| compound | symmetry | system | method | remark | result |
|---|---|---|---|---|---|
| unsupported (112) nanosheet comprising 8 cationic layers of t-ZrO2 (P42/nmc) | - | indexed on a 3.6 × 3.6 × 5.2 Å cell, with 5 H2O taken up on each face per 37 Å² cell | PBEsol on r²SCAN+rVV10 geometries | the same calculation in r2SCAN+rVV10 missed its lab check; it may have no barrier to the lower form; only metastable | surface energy γ (mean of both faces, relative to the crystal and free H2O at 0 K) -0.83 J/m²; adsorption energy per H2O relative to the bare film (negative if favorable) -1.116 eV |
| Pbcn HfO2 (100) slab in vacuum (6 cation layers) | - | indexed on a 4.9 × 5.7 × 5.2 Å cell, with 1 × (O replaced by NH) on each face per 30 Å² cell | LDA on r²SCAN+rVV10 geometries | not checked against measurements | surface energy γ (mean of both faces, relative to the crystal and free NH3 and H2O at 0 K) 2.84 J/m²; relative energy ΔE with the bulk m-phase (P21/c) and isolated NH3 and H2O at 0 K as reference states 1062.1 meV per cation; E_rel of the parent crystal (reference: bulk monoclinic P21/c) 184.9 meV per cation; total-energy change per substitution of NH for O on the bare film, with uptake of NH3 and release of H2O (negative when energetically favoured) 1.323 eV |
| isolated slab with 4 metal-atom layers built from bulk ferroelectric Pca21 Hf0.5Zr0.5O2 in the (001) orientation | - | polar axis c, Hf and Zr in alternate planes, 1×2 cell, with 1 × (O²⁻ added on the positive face and O²⁻ taken off on the negative face) per 53 Å² cell | LDA on r²SCAN+rVV10 geometries | not checked against measurements; it may have no barrier to the lower form; only metastable | surface energy γ (mean of both faces) 2.12 J/m²; ΔE vs. bulk monoclinic (P21/c) 917.8 meV per cation; vacuum level difference between the polar faces (positive minus negative) 0.65 eV |
| palladium silicide Pd2Si | P-62m | (10-10) facet, outer planes as cut: Pd/Si/Pd/Pd at depths of 0.0/0.4/0.7/1.9 Å | optB88-vdW//rev-vdW-DF2 | not checked against measurements | surface energy γ 1.85 J/m² |
| cobalt silicide CoSi | P2_13 | (110) facet, outer planes as cut: Si/CoSi/Co/Co at depths of 0.0/0.6/1.2/1.5 Å | RPBE//rev-vdW-DF2 | not checked against measurements | surface energy γ 1.77 J/m² |
| free-standing (101)-oriented anatase TiO2 film (I41/amd, 4 cation layers thick) | - | 2×1 cell, with 2 HCl taken up on each face per 39 Å² cell | r²SCAN+rVV10 | not checked against measurements | surface energy γ (mean of both faces, relative to the crystal and free HCl at 0 K) -0.25 J/m²; adsorption energy per HCl relative to the bare film (negative if favorable) -1.317 eV |
| Cu-Al compound CuAl2 | I4/mcm | (211) facet, outer planes as cut: Al/Cu/Cu/Al at depths of 0.0/0.2/1.4/1.6 Å, axes: 6.0 × 6.0 × 4.9 Å | r²SCAN+rVV10//rev-vdW-DF2 | not checked against measurements; in this method the crystal is unstable against its neighbouring phases; the surface reconstructs far from this termination | surface energy γ (at mid-range chemical potentials) 1.94 J/m² |
| unsupported ultrathin film of alpha-phase Al2O3 (corundum, R-3c) consisting of 5 cation layers parallel to (0001) | - | indexed on a 4.8 × 4.8 × 13.0 Å cell, bare | HSE06 on r²SCAN+rVV10 geometries | not checked against measurements | surface energy γ (mean of both faces) 1.74 J/m²; energy relative to the bulk α (corundum, R-3c) phase 425.3 meV per cation; magnitude of the vacuum potential step across the slab 0.01 eV |
| nickel silicide NiSi2 | - | (112) facet, fluorite structure, unreconstructed, terrace ending in a whole Si-Ni-Si layer, vicinal to (111), third lowest-energy edge termination in PBEsol at midway chemical potentials, whose least coordinated atom is Ni with 4 neighbours, with 1 fewer Si atom per period than the crystal and its terraces would have | LDA on rescaled PBEsol geometries | not checked against measurements | surface energy γ (chemical potentials midway between the pure elements' limits) 1.71 J/m² |
| ZrSi2 | Cmcm | (131) surface, outer planes as cut: Zr/Si/Si/Zr at depths of 0.0/0.1/1.9/2.0 Å, axes: 3.7 × 14.8 × 3.7 Å | RPBE//rev-vdW-DF2 | not checked against measurements | surface energy γ (at mid-range chemical potentials) 1.97 J/m² |
| (010)-oriented freestanding β-Ga2O3 (C2/m) film 10 cation layers thick | - | indexed on a 12.2 × 3.0 × 5.8 Å cell, with 7 HF taken up on each face per 69 Å² cell | PBEsol on r²SCAN+rVV10 geometries | not checked against measurements | surface energy γ (mean of both faces, relative to the crystal and free HF at 0 K) -0.95 J/m²; energy relative to the bulk β (C2/m) phase and free HF at 0 K -205.1 meV per cation; adsorption energy per HF relative to the bare film (negative if favorable) -1.425 eV |
| free-standing (110) film of 12 cation layers cut from zinc blende (F-43m) AlN | - | indexed on a 4.4 × 4.4 × 4.4 Å cell, bare | r²SCAN+rVV10 | not checked against measurements | surface energy γ (mean of both faces) 2.75 J/m²; energy above the bulk wurtzite phase (P63mc) 432.5 meV per cation; energy of the crystal that it was cut from relative to the bulk wurtzite (P63mc) phase 47.6 meV per cation; magnitude of the vacuum potential step across the slab 0.00 eV |